First-principles data

1. TbPdSb2 [P4/nmm]: DFT (r2SCAN) (remark: 4f moments left out) net magnetic moment μ 0.00 μ_B/atom
2. Sc5Si4 [Pnma], (121) surface: DFT (PBEsol) surface energy γ 1.60 J/m²
3. Ti2S3 (dititanium trisulfide) [C2/m]: DFT (r2SCAN) average volume per atom 17.4 Å^3/atom
4. chalcopyrite copper gallium ditelluride, (110) surface, against: TiO2: band alignment (HSE06, as a correction to r²SCAN+rVV10) HSE06 electron injection barrier from rutile TiO2 at the most stable facet 1.19 eV, HSE06 valence band offset E_v(rutile TiO2) − E_v(material) -3.18 eV, HSE06 minimum band offset relative to rutile TiO2 -3.18 eV